Computed values

compound; symmetry; theory; enthalpy of formation [eV/atom]; lab value
Hf3Nb2Sb3; C2/m; r²SCAN; -0.41; -
As2Se3; P21212, no. 18; r2SCAN+D4; -0.11; As2Se3 (phase not stated): formation enthalpy = -102.51 kJ/mol (single crystal, 298.15 K)
La4CdGa3; Cm, no. 8; r²SCAN; -0.56; -
SrLa3AlN3; I4mm, no. 107; r²SCAN; -1.17; -
CuRh2Se2S2; F-43m; r²SCAN; -0.52; -
Cu2SiO3; Cmc21, no. 36; B3LYP; -1.72; -
perovskite CaMoO3; -; r²SCAN; -2.61; formation enthalpy = -299.4 kcal/mol (298 K)
Hf2Zr5N8; R-3m, no. 166; r²SCAN; -1.83; -
MnFe6Co; R-3m, no. 166; r²SCAN; -0.01; -
BeSiB2As4; I-4, no. 82; r2SCAN+rVV10; -0.14; -
NiFe2AsTe2; P21/m; r²SCAN; -0.10; -
Pd8As; Cmmm; r²SCAN; -0.17; -
FeAl2Te4; R-3m, no. 166; r2SCAN+rVV10; -0.34; -
ThCr2Si2-type LuIr2Si2; I4/mmm; r²SCAN; -1.12; -
Ca3MoO6; R-3, no. 148; r2SCAN+rVV10; -3.00; -
CsTi15AlSn4Bi4; Amm2, no. 38; r2SCAN+rVV10; -0.33; -
WCoSi; Pnma, no. 62; r²SCAN; -0.30; -
CaZrP2; P-3m1, no. 164; r²SCAN; -1.36; -
PtSnGe; R-3m, no. 166; r²SCAN; -0.30; -
Ca7Mg16GeF48; P1, no. 1; r2SCAN0; -3.93; -
W3PoTe12O48; P-1, no. 2; r2SCANh; -1.13; -
HgTlIn2P4; I-42m, no. 121; r2SCAN+rVV10; -0.01; -
Er3RhB4; Pmmm, no. 47; r²SCAN; -0.71; -
YCuOS; P4/nmm, no. 129; HSE06; -2.20; -
Rh2SnTe; P21; r2SCAN+rVV10; -0.27; -
Mg2TlSn2As5; C222, no. 21; r2SCAN+rVV10; -0.30; -
SrY2Al2O7; I4/mmm, no. 139; r2SCAN+rVV10; -3.63; -
HfSnS3; P21/m, no. 11; r2SCAN+rVV10; -1.26; -
Cs2Ni33Ge15; P-3m1, no. 164; r2SCAN+rVV10; -0.24; -
Zn4Re2Te3O20; P-3; r2SCAN+rVV10; -1.42; -
LiBa4B3N6; Im-3m, no. 229; PBEsol; -1.04; -
Cu2Sc2O5; Pna21, no. 33; HSE06; -2.37; -